Simulation summary

At the r²SCAN level, orthorhombic La-Mg-Pt-Al compound LaMgPtAl (Cmc21) shows an electrons per atom (filled shells, La 5d) of 2.4, a band centre from the Fermi level (filled shells, La 5d) of -2.48 eV, an electrons per atom (filled shells, La 4f) of 0.2, a band centre from the Fermi level (filled shells, La 4f) of -1.95 eV, an electrons per atom (filled shells, Pt 5d) of 9.1 and a band centre from the Fermi level (filled shells, Pt 5d) of -3.83 eV.